Simulation summary

[B3LYP-D4/C-PCM] first transition state in the aqueous cleavage of the Si-C bond of Si(OH)3-CH2SiH3 (a cluster model of SiC or SiCO) by NH2O⁻, 3 further explicit waters, etchant at 1 mol/L, associative path; at this point: Si-O forms: distance between the central Si and the leaving C = 1.867 angstrom, magnitude of the imaginary vibrational frequency = 124 cm⁻¹, forming Si–O bond distance = 2.324 angstrom, ∠(incoming group···central atom–leaving group) = 83 °